First-principles data

W_6 on single-layer MoTe2 | r²SCAN+rVV10 (remark: this method missed its lab check; reactions weren't searched for, so a lower one may exist) | energy of a surface-bond-breaking form relative to the ground-state intact form -11.70 eV
adsorbed Re4 cluster on the basal plane of monolayer 1T-HfS2 | r²SCAN+rVV10 (remark: this method missed its lab check; reactions weren't searched for, so a lower one may exist) | energy of a surface-bond-breaking form relative to the ground-state intact form -4.09 eV
3-atom Mn cluster on CH3-terminated Si(111), with one CH3 per top-layer Si atom | r²SCAN+rVV10 (remark: this method missed its lab check; reactions weren't searched for, so a lower one may exist) | energy of a surface-bond-breaking form relative to the ground-state intact form -4.19 eV
supported Nb_3 cluster on bare TaC(100) | r²SCAN+rVV10 (remark: this method missed its lab check; reactions weren't searched for, so a lower one may exist) | energy of a surface-bond-breaking form relative to the ground-state intact form 0.03 eV